With HSE06@PBE, we obtain for the (11-20) surface of ferroelectric LiTaO3 (space group R3c) (10.4 Å film) an E_vac − E_CBM of 2.6 eV.
With PBE+D3(BJ), we obtain for a slab model of the (010) surface of PbBi (with a thickness of about 13 Å, orientation given in the ordered crystal's own axes) an electronic DOS in a window of about ±0.2 eV centered on the Fermi energy of 0.498 states/eV per atom.
With PBE+D3(BJ), we obtain for Hf3S4Se2 (space group C2/m) an enthalpy of formation of -1.6 eV atom⁻¹.
Calculations on the (11-20) face of MgSnN2 (space group R3m) (film 5.1 angstroms in thickness) with r2SCAN+rVV10 yield an E_vac − E_CBM of 4.8 eV.
Calculations on a neutral Ru interstitial (Ru_i) in RuNi2Si6 (space group Immm) (36-atom supercell) with GGA-PBEsol yield a displacement d_max of the most displaced host atom of 0.158 Å.
With PBE+D3(BJ), we obtain for the (001) surface of rock-salt LaTe (space group Fm-3m) (6.4 Å film) an electronic DOS in a window of about ±0.2 eV centered on the Fermi energy of 0.541 states/eV per atom.
With GGA-PBEsol, we obtain for the (100) face of eta2-AlCu (space group C2/m) (film 18.7 angstroms in thickness) an electronic DOS in a window of about ±0.2 eV centered on the Fermi energy of 0.253 states/eV per atom.
With GGA-PBE, we obtain for a neutral S vacancy (V_S) (next to 1 Sn and 2 Zr) in Zr2TiSnS8 (space group C2/m) (24 atoms per supercell, pure elements as reference) an E_f of 1.1 eV.
Calculations on SnGe7C4 (space group P3m1) with GGA-PBEsol yield a lattice parameter along the a axis of 3.506 Å and a cell parameter along the c axis of 17.84 Å.
Calculations on a neutral Si vacancy (V_Si) (site 3 of 4) in Si4Ge3Sn (space group R3m) (32-atom supercell) with GGA-PBE yield an average nearest-neighbor outward relaxation at the defect site of -0.293 Å and a displacement d_max of the most displaced host atom of 0.331 Å.
With LDA, we obtain for a 2D sheet of Hf4TiSe10 (space group C2/m) (1 monolayer) (remark: doubtful: it includes the strain energy of another functional's geometry) an enthalpy of formation of -1.2 eV atom⁻¹.
With GGA-PBE, we obtain for CsRb3K2Br6 (space group Cmmm) an enthalpy of formation of -1.8 eV atom⁻¹.